Compound	Space group	System	Functional	Remark	Result
wurtzite GaN	-	(0001) film at -1% biaxial strain	r2SCAN+rVV10	-	cell volume per cation 22.27 Å³; c/a ratio 1.653; mean internal coordinate u 0.3741; average in-plane stress (positive = tensile, negative = compressive) -4.8 GPa
gaseous Mo(CO)(PF3)	-	name: carbonyl(trifluorophosphine)molybdenum	PBE0-D3(BJ)//ωB97X-D3(BJ)	not checked against measurements; a ground state's spin is unsure	vertical ionization energy 7.58 eV; adiabatic ionisation potential (AIP) 6.94 eV; E(neutral) − E(anion) with both at the neutral equilibrium geometry 1.16 eV; EA_adiab 1.51 eV
amorphous InGaZnO4 (cooled at 3 K/ps)	-	O atom (neighbours Zn at 1.99 Å (which has 4 O), In at 2.04 Å (4 O), In at 2.10 Å (5 O); 2.31 Å from the defect) at an O vacancy (charge +2; the missing O was bonded to 2 In, 1 Ga and 1 Zn; nearest metals In at 2.3 Å, Zn at 2.4 Å, In at 2.4 Å, Ga at 2.7 Å and Zn at 3.2 Å)	r2SCAN ΔSCF	not checked against measurements; a learned potential made the glass; without the cell's charged background, about 0.2 eV higher per unit of positive charge	XPS chemical shift ΔEb of the O 1s level relative to its mean in the defect-free film 0.37 eV
a-InGaO (In:Ga = 1:5)	-	O atom (bonded to 3 Ga; 3.99 Å from the defect) at an O vacancy holding one H (charge +1; as H on metal; the missing O was bonded to 3 Ga; nearest metals Ga at 1.8 Å, Ga at 1.8 Å, Ga at 2.2 Å, Ga at 3.5 Å and Ga at 3.9 Å)	HSE06 on r2SCAN geometries	such values missed their lab check; a learned potential made the glass	NQCC C_Q for ¹⁷O 5.24 MHz
Si-O bond cleavage in Si(OH)3-OH by NH3 in aqueous solution	-	3 extra explicit H2O, [etchant] = 1 M, associative pathway	ωB97M-V/SMD//B3LYP-D4	this method missed its lab check; the change with temperature is unreliable	Gibbs free energy barrier at 80 °C (largest rise from the reactants or any preceding minimum) 123.0 kJ mol⁻¹; log10(k_Eyring/s⁻¹) per bond at 80 °C with 1 mol/L etchant -5.3
gaseous SnCl2(OiPr)	-	name: dichloro(isopropoxo)tin	ωB97M-V//ωB97X-D3(BJ)	-	Sn 5s contribution to the orbital occupied by the extra electron at the optimized anion geometry 31 %; Cl 3p contribution to the orbital occupied by the extra electron at the optimized anion geometry 29 %; Sn 5p contribution to the orbital occupied by the extra electron at the optimized anion geometry 27 %; O 2p contribution to the orbital occupied by the extra electron at the optimized anion geometry 8 %; RMS orbital radius of the additional electron in the relaxed negative ion 2.1 angstrom
bare TiN(100)	-	C atom (bonded to 2 H, O and C) of intact adsorbed BuOH, coverage 0.86 per nm²	r2SCAN+rVV10	-	interatomic distance between bonded C and H atoms 1.10 angstrom; interatomic distance between bonded C and O atoms 1.44 angstrom; C-C bond distance 1.51 angstrom; height above the topmost non-hydrogen atom of the adsorbate-free surface 3.1 angstrom
single Cu atom adsorbed on the pristine β-Mo2N(001) surface	-	-	rev-vdW-DF2	the same calculation in r2SCAN+rVV10 missed its lab check on metal adatoms	adatom adsorption energy, E_ads = E(slab+atom) − E(slab) − E(atom) -3.284 eV
aminated m-HfO2(001) (3.8 μ-NH2 nm⁻², 3.8 μ-OH nm⁻²)	-	O atom (in C2H3O2; bonded to C; accepting an H bond from N) of reacted acetic acid (split into C2H3O2 (on Hf) and H (on N)), areal coverage of 0.95 per square nanometer	HSE06 ΔSCF on r2SCAN+rVV10 geometries	its lab check passed, but had no case like this; the surface is metastable, as it has a lower form; other products may be lower	O 1s core-level binding energy (CLBE, from the surface's pre-adsorption vacuum level, aligned to one measured peak) 536.19 eV; oxygen 1s core-electron binding energy shift (ΔCEBE) from the same level in the substrate 1.49 eV
a-GaZnO (Ga:Zn = 2:1)	-	O atom (bonded to 2 Ga and 1 Zn at 1.79 to 2.05 Å), defect-free, melt-quenched sample 2	HSE06 on r2SCAN geometries	such values missed their lab check; a learned potential made the glass	NQCC C_Q for ¹⁷O 5.17 MHz
Mo(110), with half a layer of O in threefold hollows (2×1)	-	HfCl4 adsorbed, 1.12 nm² cell	optB88-vdW//r2SCAN+rVV10	not checked against measurements	adsorption energy of the intact molecule, negative when bound -2.20 eV
HfZrO4	Pc	F on O's site next to a vacancy of O, polar orthorhombic phase, Hf and Zr in alternate (001) planes, charge 0, spin 1/2, on the O site with 2 Hf and 1 Zr at a mean 2.11 Å and the O site with 2 Hf and 2 Zr at a mean 2.19 Å, about C1 symmetry, nucleus: O with 2 Hf at 2.03 to 2.17 Å and 1 Zr at 2.09 Å, 3.58 Å from the atom with the most spin	r2SCAN on HSE06 geometries	-	e²qQ/h for ¹⁷O 1.70 MHz; net unpaired spin inside the atomic Voronoi polyhedron 0.051 electrons
a-InGaO (In:Ga = 1:2)	-	H atom (neighbours Ga at 1.67 Å (which has 4 O), In at 2.04 Å (5 O); nearest O at 2.48 and 2.49 Å) at an O vacancy holding one H (charge 0; as H on metal; the missing O was bonded to 3 In and 1 Ga; nearest metals Ga at 1.8 Å, In at 2.2 Å, In at 2.4 Å, In at 2.8 Å and Ga at 3.0 Å)	LAK on r2SCAN geometries	a learned potential made the glass; this form is never the stable one in HSE06	integrated s spin density within the atom's PAW sphere 0.006 electrons
HF-mediated Si–N bond cleavage in the Si(OH)2F-NHSiH3 cluster model of SiN_x in water	-	3 extra explicit H2O, [etchant] = 1 M, associative pathway	PBE0-D3(BJ)/SMD//B3LYP-D4	this method missed its lab check; the change with temperature is unreliable; ωB97M-V's Si-N barriers are far below those from measured etch rates	log10(k_Eyring/s⁻¹) per bond at 80 °C with 1 mol/L etchant 5.1
aqueous [Ru(C6H8N3O2)(H2O)3]²⁺ ion	-	octahedral, doublet, ligand bound by 1 amine N, 1 carboxyl O and 1 ring N, protonated at ring N; ligand, in any protonation state: L-histidinate	B3LYP-D4/C-PCM with no outer waters	-	highest harmonic vibrational frequency 3800 1/cm
V_OH defect (one H inside an O vacancy) in a-In-Ga-Zn-O with In:Ga:Zn = 1:2:1	-	sample size 24 (sites that can act as electron traps), Fermi level at EC	HSE06 (relaxed in HSE06)	a learned potential made the glass; not checked against measurements	fraction of sites with stable charge state +1 96 %; fraction of sites with stable charge state -1 4 %
4H-silicon carbide	#186	C self-interstitial, 4H polytype, charge 0, Cs symmetry, local vibrational mode: the highest of 4, mainly a stretch of C-C	r²SCAN	the ground state's spin is unsure	ω_harm 1471 1/cm; harmonic LVM frequency (defect carbon as ¹³C instead of ¹²C) 1444 1/cm; ω_harm (¹²C → ¹³C at one C 1.36 Å from defect C) 1441 1/cm
aqueous conversion of [Zr(NH3)(OH)2(H2O)5]²⁺ (dodecahedral, singlet) to [Zr(NH3)(OH)2(H2O)4]²⁺ (pentagonal bipyramidal, singlet)	-	mass-balanced with liquid-phase water	LC-ωPBE-D3(BJ)/SMD//B3LYP-D4 with no outer waters	not checked against measurements	standard free energy change ΔG° at 25 °C -13.0 kJ mol⁻¹
AsGaIn≡As• centre near the interface of Al2O3 on As-terminated In0.5Ga0.5As(001)	-	1.3 Å into the In0.5Ga0.5As from interface 1, the upper As-terminated (001) face of In0.5Ga0.5As against Al2O3, total charge 0, reaction: As-H + H′2 → As-H′ + HH′	r2SCAN+rVV10 + transition-state theory with a kT/h prefactor	one path at one site in one model; not checked against measurements	log10 of the ZPE-corrected forward rate constant in s⁻¹ at 125 °C -12.9; log10 of the ZPE-corrected forward rate constant in s⁻¹ at 400 °C -2.1; log10(k_reverse [s⁻¹]) at 125 °C, incl. ZPE -7.5; log10(k_reverse [s⁻¹]) at 400 °C, incl. ZPE 1.0
Ni adatom on free-standing 1L 1H-WS2 with one top-face S atom exchanged for O	-	as adsorbed, bottom-side approach	r2SCAN+rVV10	-	Bader charge of Ni 0.38 e; Hirshfeld moment on Ni 0.00 Bohr magnetons; N↑ − N↓ 0 Bohr magnetons; shortest Ni-S distance 2.10 angstrom; shortest Ni-W distance 2.52 angstrom
the reaction CH3NH2* → CH3NH* + H* on Si-terminated IrSi(011) (axes b < a < c)	-	-	r2SCAN+rVV10//rev-vdW-DF2	the same calculation in rev-vdW-DF2 missed its lab check	energy barrier for the surface reaction from the adsorbed initial state 0.80 eV; apparent activation barrier, referenced to the gas-phase reactant -1.02 eV
reactant complex of the gas-phase protolysis Ni(tmeda)Cl2 + N2H4 → Ni(NH2NH)(tmeda)Cl + HCl	-	triplet; tmeda: tetramethylethylenediamine	ωB97X-D3(BJ) (ωB97X-V for some structures)	-	ΔS with respect to the free reactants at 298 K and 1 bar -173.1 J/(mol K)
solution equilibrium [Ru(H2O)6]^3+ + C6H15NO3 <=> [Ru(C6H15NO3)(H2O)3]^3+ + 3 H2O with water as the solvent	-	ligand, in any protonation state: triethanolamine	PBE0-D3(BJ)/SMD//B3LYP-D4 with 12 explicit outer waters	the same calculation in ωB97M-V/SMD missed its lab check; the method's mean absolute error on like measurements is 2.2 log units	base-10 logarithm of the binding constant K at 25 °C 12.4
β-Si3N4(0001) with 6.0 OH and 6.0 NH per nm², carrying the product of Mo(CO)6 → Mo(CO)5* + CO	-	H2 adsorbed, lateral cell area: 1.50 nm²	transition-state theory on optB88-vdW//r2SCAN+rVV10	not checked against measurements; the slab has a lower form	log10 of the first-order rate constant for molecular desorption in s⁻¹ at 150 °C 12.8; log10 of the first-order rate constant for molecular desorption in s⁻¹ at 250 °C 12.9; log10 of the first-order rate constant for molecular desorption in s⁻¹ at 350 °C 12.9; log10 of the first-order rate constant for molecular desorption in s⁻¹ at 450 °C 12.9
gaseous CH3CHFCH3	-	name: 2-fluoropropane	binary-encounter-Bethe (BEB) theory on Hartree-Fock orbitals with an ωB97M-V threshold	not checked against measurements; its ionization threshold is unsure	total cross section for ionization by electron impact at 100 eV 8.46 Å²; total cross section for ionization by electron impact at 200 eV 7.06 Å²; total cross section for ionization by electron impact at 500 eV 4.30 Å²; total cross section for ionization by electron impact at 1000 eV 2.64 Å²
the transition state of the gas-phase abstraction Ir(MeCp)(cod) + CH3 → Ir(cyclo[CH2CH2CHCHCH2CHCHCH])(MeCp) + CH4	-	doublet path; cod: 1,5-cyclooctadiene	ωB97X-D3(BJ)	-	length of the breaking C–H bond 1.28 angstrom; breaking-bond C-H MBO 0.55; distance between the C and H atoms of the bond being made 1.44 angstrom; Mayer bond index for the forming C-H bond 0.49
unimolecular gas-phase decomposition of the rearranged RhHCl2 monocation to RhCl2 + H⁺	-	-	ωB97M-V//ωB97X-D3(BJ)	not checked against measurements	dissociation energy D_0 6.92 eV
an isolated pair of neutral Ga and Tc atoms	-	lowest electronic state found, relative to the separate atoms	scalar-relativistic r2SCAN	not checked against measurements; r2SCAN's free Tc atom has a configuration that isn't the lowest in CCSD(T)	V(r = 1.6 Å) 8.164 eV; V(r = 1.8 Å) 1.483 eV; V(r = 2 Å) -1.197 eV; V(r = 2.2 Å) -2.047 eV
the reaction C2H5* → CH3* + CH2* on Si-terminated NiSi2(111)	-	-	rev-vdW-DF2	-	transition-state C–C bond length for the bond being broken 2.15 angstrom; transition-state imaginary-mode wavenumber with immobile slab atoms, sign dropped 499 1/cm; net QTAIM charge on the adsorbate in the transition state -0.76 e; zero-point energy contribution to the forward activation barrier -0.12 eV
Σ13 (320)[001] symmetric tilt grain boundary in diamond-cubic Si	-	-	r²SCAN	not checked against measurements	work of separation relative to the crystal's relaxed free surfaces 2.66 J/m²; ideal brittle fracture energy of the perfect lattice on the GB planes 3.31 J/m²
scission of chemisorbed SiO into O and Si adatoms on Si-terminated CoSi2(111)	-	-	r2SCAN+rVV10//rev-vdW-DF2	the same calculation in rev-vdW-DF2 missed its lab check	energy barrier for the surface reaction from the adsorbed initial state 1.09 eV; apparent activation barrier, referenced to the gas-phase reactant -1.75 eV
bromellite (beryllium oxide)	-	B substituting for Be, 1E20 defects/cm3 of charge -1, B relaxes away from the ideal site, no phonon scattering by carriers, direction-averaged	r2SCAN + T-matrix and Boltzmann transport	this method missed its lab check on dopants that give free carriers; the defect's scattering is probably a little low	κ_lat at 300 K with boundary scattering (L = 20 nm) 39.0 W m⁻¹ K⁻¹; κ_lat at 300 K with boundary scattering (L = 100 nm) 73.9 W m⁻¹ K⁻¹; κ_lat at 300 K with boundary scattering (L = 1000 nm) 107 W m⁻¹ K⁻¹